First-principles data

amorphous 1:2:1 indium-gallium-zinc oxide, O atom (bonded to 3 Ga at 1.84 to 1.98 Å), defect-free, quenched sample 5 by LAK on r2SCAN geometries (remark: such values missed their lab check; a learned potential made the glass) => C_Q (e²qQ/h) of ¹⁷O 5.20 MHz
an extra Ir atom in amorphous Na2Si2O5, charge 0, mean over cells' lowest sites by DFT (r2SCAN) (remark: a learned potential made the glass) => Bader charge on the Ir atom -0.17 e, net magnetic moment (spin) 1 Bohr magnetons
baddeleyite (ZrO2), nearest-neighbor N_O–Y_Zr pair, charge +3, spin 1/2, on the O site with 3 Zr at a mean 2.09 Å, about C1 symmetry, nucleus: O with 1 N at 1.36 Å and 3 Zr at 2.26 to 2.41 Å, 1.36 Å from the atom with the most spin by hybrid DFT (HSE06) => isotropic part of the ¹⁷O hyperfine tensor -13.7 MHz, anisotropic ¹⁷O hyperfine coupling constant b (A∥ = a + 2b) -22.3 MHz, nuclear quadrupole coupling constant of ¹⁷O -12.3 MHz, asymmetry parameter of the electric-field-gradient (EFG) tensor 0.40, N↑ − N↓ in the atom's Voronoi cell 0.115 electrons, site-projected net spin of s character (PAW sphere) 0.002 electrons
m-HfO2, nearest-neighbor Lu_Hf–Sc_Hf pair, charge -1, spin 1/2, about C1 symmetry, nucleus: Hf with 7 O at 2.03 to 2.27 Å, 3.87 Å from the atom with the most spin by PBEsol on HSE06 geometries (remark: this charge is never the stable one) => N↑ − N↓ in the atom's Voronoi cell -0.001 electrons
gaseous MoMe(CO)2, name: dicarbonyl(methyl)molybdenum by binary-encounter-Bethe (BEB) theory on G0W0 levels//ωB97X-D3(BJ) (remark: not checked against measurements) => total ionization cross section at an incident electron energy of 50 eV 15.7 Å², total ionization cross section at an incident electron energy of 70 eV 16.6 Å², total ionization cross section at an incident electron energy of 100 eV 16.3 Å², total ionization cross section at an incident electron energy of 200 eV 13.1 Å², total ionization cross section at an incident electron energy of 500 eV 7.83 Å², total ionization cross section at an incident electron energy of 1000 eV 4.78 Å²
InAlP2 (P-4m2) with Zn on 3.12% of the Al sites (3.4×10²⁰ cm⁻³), ordered alloy, periodic array of neutral dopants, at the undoped r2SCAN lattice, no spin-orbit coupling by DFT (r2SCAN) (remark: not checked against measurements) => scattering potential of the dopant for valence band holes (product of cell volume and r.m.s. matrix element, wave vector change 0.48 Å⁻¹, 0.17 eV from the band edge) 140 eV Å³
Si3 Ti5 [#193], point defect Fe_Ti, the lowest of the inequivalent sites, rich limits set by the pure elements or spontaneous vacancies, ignoring other compounds by optB86b-vdW on r2SCAN geometries (remark: not checked against measurements) => Fe impurity formation energy in the Ti-rich limit, referenced to bulk Fe 0.69 eV, Fe impurity formation energy in the Si-rich limit, referenced to bulk Fe -0.56 eV
amorphous In-Ga mixed oxide with a molar In-to-Ga ratio of 2:1, Ga atom (bonded to 5 O at 1.91 to 2.01 Å), defect-free, quenched sample 7 by LAK on r2SCAN geometries (remark: such values missed their lab check; a learned potential made the glass) => ⁷¹Ga QCC (C_Q) 24.3 MHz
(110) surface of MgF2, top Mg atom (originally bonded to 5 F) carrying 2 THF, 1.58 nm² cell by r2SCAN+rVV10 (remark: a state may be metastable) => Bader atomic charge of Mg 1.80 e, total Bader charge of the ligands 0.02 e, outward displacement Δz of the magnesium atom 0.98 angstrom, shortest bond length between the Mg atom and the surface 2.02 angstrom, number of bonds still linking the Mg atom to the surface 4
amorphous In-Ga-Zn oxide (In:Ga:Zn = 5:1:6), O atom (bonded to 2 In and 1 Zn; to 2 In and 2 Zn without the defect; 2.73 Å from the defect) at an O vacancy with one H 2.5 Å away (charge -1; as H on metal; the missing O was bonded to 2 In and 2 Zn; the metals nearest to the vacant site are In at 1.6 Å, In at 1.9 Å, In at 2.5 Å, Zn at 2.5 Å and Zn at 2.8 Å) by HSE06 on r2SCAN geometries (remark: such values missed their lab check; a learned potential made the glass; it may ionize in a larger cell; metals trap two of the electrons, and in HSE06 such forms are almost never as stable as charge +1; includes a lasting rearrangement of the glass) => C_Q (e²qQ/h) of ¹⁷O 2.70 MHz
H interstitial defect in a-In-Ga-Sn-Zn-O (In:Ga:Sn:Zn = 2:1:1:2 at.), mean over sites by HISS + transition-state theory with r2SCAN prefactors (remark: a learned potential made the glass; not checked against measurements; only 9 of 18 sites gave a value; in r2SCAN it would probably ionise first at some sites; a larger cell would probably lower r2SCAN's barrier at most sites) => log10(rate/s⁻¹) at T = 100 °C, hydroxyl formation from H bound to metal, lowest-barrier hop, defect charge -1 -3.6, log10(rate/s⁻¹) at T = 250 °C, hydroxyl formation from H bound to metal, lowest-barrier hop, defect charge -1 1.2, log10(rate/s⁻¹) at T = 400 °C, hydroxyl formation from H bound to metal, lowest-barrier hop, defect charge -1 3.9
Al1 Ru1 [#221], interstitial C paired with interstitial O, CsCl type structure, 108-site supercell, 2.49 Å apart, sharing 1 host neighbour, C beside 2 Al and 4 Ru, O beside 2 Al and 2 Ru by DFT (r2SCAN) => relaxation volume difference ΔΩ_rel (pair minus sum of isolated defects) 1.4 Å³, largest shift in position of any host atom 0.46 angstrom, Bader charge on C -1.50 e, shortest carbon-aluminum distance 1.91 angstrom, Bader charge on O -1.40 e, shortest oxygen-aluminum distance 1.76 angstrom
clean β-Si3N4(0001) surface, C atom (bonded to 3 H and Pt; C-Pt 1.99 Å) of intact adsorbed Pt(MeCp)Me3, coverage 0.67 per nm² by r2SCAN on r2SCAN+rVV10 geometries (remark: the surface is metastable, as it has a lower form; partly dissociated, with a bond stretched by over 18%; at best metastable, as a reacted form is lower) => net Bader charge of the carbon atom in the ground state -0.29 e, Bader charge on C in the core-hole state, including the charge of the hole -1.14 e, Bader electrons gained by the adsorbate upon core-hole creation (overestimates the charge transfer) 0.21
MoBr4 adsorbed on the Mo(110) surface precovered with 10.7 × 10^14 NH/cm², 1.12 nm² cell by optB88-vdW//rev-vdW-DF2 (remark: the same calculation in rev-vdW-DF2 missed its lab check on clean surfaces; an adsorbed state may be short-lived) => adsorption energy ΔE_ads (exothermic negative) -3.08 eV
reactant complex of the gas-phase ligand exchange AlH(CH3CH(CH3)O)(CH3) + BH3 → AlH2(CH3CH(CH3)O) + BH2CH3, singlet by PW6B95-D3(BJ)//ωB97X-D3(BJ) (remark: not checked against measurements) => 298 K enthalpy referenced to the isolated reactants -173.1 kJ/mol
the aqueous oxidation of the Si-H bond of Si(OSiH3)3-H (a cluster model of silicon's native oxide) by Br2, 3 further explicit waters, etchant at 1 mol/L, one-step oxidation by r2SCAN-D4/SMD//B3LYP-D4 (remark: this method missed its lab check; the change with temperature is unreliable) => log₁₀(k_TST/s⁻¹) per bond (80 °C, [etchant] = 1 M) 2.8
hydrolytic cleavage of the silicon–nitrogen bond of the SiCN model compound Si(CH3)(NH2)2-NHSiH3 facilitated by aqueous NH3, 3 further explicit waters, etchant at 1 mol/L, associative path by ωB97M-V/C-PCM//B3LYP-D4 (remark: this method missed its lab check) => ΔG of the reactant complex vs. separated reactants (25 °C) 27.0 kJ/mol, free energy of intermediate 1 (adduct) at 25 °C with respect to the separated reactants 83.8 kJ/mol, G(INT2, adduct) − G(separated reactants) at 25 °C 15.0 kJ/mol, G_rel of the 3rd intermediate (adduct, T = 25 °C, zero at isolated reactants) 59.6 kJ/mol, Gibbs free energy change from the separated reactants to the fourth intermediate (an adduct) at 25 °C 44.6 kJ/mol, Gibbs energy ΔG of the post-reactive complex relative to the reactants at infinite separation (25 °C) -5.2 kJ/mol
transition structure for formation of BH2Cl and SiH3Cl via gas-phase ligand exchange of BHCl2 with SiH4, singlet path by ωB97X-D3(BJ) => B-Cl distance (breaking bond) 1.94 angstrom, Mayer bond order of the breaking B–Cl bond 0.79, Si-H distance (breaking bond) 1.79 angstrom, Mayer bond order of the breaking Si–H bond 0.35, incipient B–H bond distance 1.26 angstrom, BO_Mayer(B–H) of the forming bond 0.61
hydroxylated (101) surface of α-cristobalite SiO2, 4.9 OH nm⁻², all single silanols, reaction O-Co(iPr-amd)* + HCOOH → O-Co(O2CH)* + HiPr-amd (co-reactant's ligand exchange; following O-H* + Co(iPr-amd)2 → O-Co(iPr-amd)* + HiPr-amd; the grafted Co is bonded to one O and one OH of the surface; iPr-amd = N,N'-diisopropylacetamidinato), 1.63 nm² cell by r2SCAN+rVV10 (remark: the reference surface isn't in its lowest form; the reference surface relaxed to a lower form) => bond distance of the new Co-O bond in the product state 2.06 angstrom
Co1 Sn1 [#191], CoSn-type structure by DFT-PBEsol => unit cell dimension a 5.222 angstrom, lattice parameter c 4.167 angstrom [experiment: a = 5.28, c = 4.26 Å (Co1 Sn1 type (B35))]
gaseous Ga(vinyl)3, name: trivinylgallium by binary-encounter-Bethe (BEB) theory on Hartree-Fock orbitals with an ωB97M-V threshold (remark: not checked against measurements) => k_ion (Maxwellian electrons, k_BT = 2 eV) 6.3e-16 m³/s
bare, unpassivated (100) TiN, N atom (in C6H18N3Sn; bonded to 2 C and Sn, and to Ti of the surface; one of 3 alike) of the adsorbed product of the step Sn(NMe2)4 → Sn(NMe2)3* + NMe2*, coverage 0.86 per nm² by r2SCAN on r2SCAN+rVV10 geometries (remark: the product may have lower forms; the hole is probably overscreened in this small cell) => Bader charge on N in the core-hole state, including the charge of the hole -1.18 e, Bader electrons gained by the adsorbate upon core-hole creation (overestimates the charge transfer) 0.50
argutite (GeO2), point defect Tc_Ge, charge -1, spin 1, about D2h symmetry, nucleus: O with 3 Ge at 1.87 to 1.92 Å, 3.94 Å from the atom with the most spin, mean of 8 alike by DD-PBE0 on HSE06 geometries => isotropic part of the ¹⁷O hyperfine tensor -1.30 MHz, anisotropic ¹⁷O hyperfine coupling constant b (A∥ = a + 2b) -0.26 MHz, nuclear quadrupole coupling constant of ¹⁷O 7.96 MHz, N↑ − N↓ in the atom's Voronoi cell 0.002 electrons
atomic fluorine adsorbed on ruthenium (0001) with CN preadsorbed at 3.9 per nm², 1.02 nm² cell by RPBE//rev-vdW-DF2 (remark: the same calculation in rev-vdW-DF2 missed its lab check on clean surfaces) => adsorption energy ΔE_ads (exothermic negative) -3.49 eV, ΔE_ads relative to the clean surface (positive = weaker adsorption) 0.25 eV
amorphous In-Zn mixed oxide with a molar In-to-Zn ratio of 1:2, In atom (bonded to 6 O; 3.15 Å from the defect) at interstitial H (charge +1; as a hydroxyl; nearest metals Zn at 2.2 Å, Zn at 2.5 Å, In at 2.6 Å, In at 2.6 Å and In at 2.8 Å) by DFT (r2SCAN) (remark: not checked against measurements; a learned potential made the glass; without the cell's charged background, about 0.2 eV higher per unit of positive charge; with the core hole its sign may differ) => In 1s binding energy shift in the initial-state approximation, relative to the In mean in the pristine film -0.20 eV, change in the atom's initial-state In 1s binding energy on introducing the defect 0.18 eV
low-density non-crystalline InGaZnO4 (mass density 4.75 g/cm³), O atom (neighbours Ga at 1.82 Å (which has 4 O), Zn at 1.86 Å (3 O), Zn at 1.88 Å (3 O); 3.32 Å from the defect) at an O vacancy (charge 0; the missing O was bonded to 1 In, 1 Ga and 1 Zn; nearest metals In at 1.7 Å, Ga at 1.7 Å, Zn at 2.4 Å, Ga at 3.0 Å and Zn at 3.7 Å) by LAK with a full core hole on r2SCAN geometries (remark: such values missed their lab check; a learned potential made the glass) => ΔE_onset (O K-edge XAS, relative to the same atom without the defect) -0.02 eV, O K-edge NEXAFS centroid shift referenced to the same atom without the defect 0.13 eV
gaseous BH3(CO), name: carbonyltrihydridoboron by binary-encounter-Bethe (BEB) theory on Hartree-Fock orbitals with an ωB97M-V threshold (remark: this method missed its lab check) => total electron-impact ionization cross section at the peak 5.61 Å²
reaction SiH3N(CH3)2* → SiH2N(CH3)2* + H* on Ni-terminated δ-Ni2Si(100) (axes b < a < c) precovered with 2.9 PF3 per nm², 1.05 nm² cell by r2SCAN+rVV10//rev-vdW-DF2 (remark: the same calculation in rev-vdW-DF2 missed its lab check on clean surfaces' barriers; the layer rearranges into a higher form than its reference, and a lower one may exist; an adsorbed state may be short-lived; it may split as it lands) => activation energy (E_a) relative to the adsorbed reactant state 0.08 eV
amorphous 1:4:1 indium-gallium-zinc oxide, Ga atom (with a share of the trapped electrons; neighbours O at 1.83 and 1.95 Å; H at 2.14 Å; nearest metal In at 2.68 Å; 2.06 Å from the defect) at an O vacancy holding one H (charge -1; as H on metal; the missing O was bonded to 3 Ga; nearest metals Ga at 1.5 Å, Ga at 2.1 Å, Ga at 2.4 Å, Ga at 3.7 Å and Ga at 3.8 Å) by DFT (r2SCAN) (remark: not checked against measurements; a learned potential made the glass; metals trap two of the electrons, and in HSE06 such forms are almost never as stable as charge +1; without the cell's charged background, about 0.2 eV higher per unit of positive charge; with the core hole its sign may differ) => Ga 1s binding energy shift in the initial-state approximation, relative to the Ga mean in the pristine film 0.22 eV, change in the atom's initial-state Ga 1s binding energy on introducing the defect 0.45 eV
In-deficient site (V_In) with 2 H added, close to the a-HfO2/a-In2O3 interface, 0.8 Å into the amorphous In2O3 from interface 1 by HISS (remark: one site in one model; includes a wider rearrangement of the stack; not checked against measurements) => passivation reaction energy at the midgap Fermi level of amorphous In2O3, chemical potential set by H2 molecules (negative if exothermic) -4.64 eV
the reaction cyclo[C(CH3)(SiH3)CHCHCHCH]* → cyclo[C(CH3)(SiH2)CHCHCHCH]* + H* on Si-terminated ZrSi2(021) (axes c < a < b) by harmonic transition-state theory on optB88-vdW//rev-vdW-DF2 (remark: the same calculation in rev-vdW-DF2 missed its lab check on barriers) => log10(k_1/s⁻¹), forward step, T = 200 °C 11.3, log10(k_1/s⁻¹), forward step, T = 300 °C 11.7, log10(k_1/s⁻¹), forward step, T = 400 °C 11.9, log₁₀(k_−1/s⁻¹), reverse step, per site with θ = 1 for each reacting adsorbate, T = 300 °C 3.3, log₁₀ of the surface reaction probability per collision from the gas phase at 300 °C 0.0
Cr/Cl/Si(100)-(2×1) (single Cr adatom, one Cl per dimer atom) by transition-state theory on PBEsol with r2SCAN+rVV10's prefactor (remark: the same calculation in r2SCAN+rVV10 missed its lab check on barriers; the adatom is metastable, as it's lower once it enters or rearranges the surface; only a scale, as the barrier is under 3 kT) => adatom hop rate per path along the easy diffusion direction at 250 °C 5.2e+10 s⁻¹, adatom hop rate per path along the easy diffusion direction at 400 °C 9.7e+10 s⁻¹